[hybrid DFT (HSE06)] Cl6 Cr1 In1 Sn1 [P3], +1.5% shear strain between [1-100] and [11-20] (remark: doubtful): mean electron mass = 1.38 electron masses
[r2SCAN+rVV10] Mo1 S4 Se2 Ta2 [P6̄m2], +1.5% biaxial strain in the (0001) plane: reflectance at 589 nm = 30.74 %, refractive index at 589 nm = 3.419, extinction coefficient at 589 nm = 0.468, refractive index at 193 nm = 1.851, extinction coefficient at 193 nm = 1.953
[r2SCAN+rVV10] Al2Ga4SbPAs4 [Cm]: hole mass (harmonic mean over directions) = 0.186 m_e
[r2SCAN+D3(BJ)] C2H12F6N6Ti [C2/m]: lattice constant a = 12.84 Å, lattice constant b = 7.343 Å, lattice constant c = 5.962 Å, density = 1.835 g/cm³, mean distance to the nearest neighbour = 1.254 Å, β of the conventional cell = 114.8 °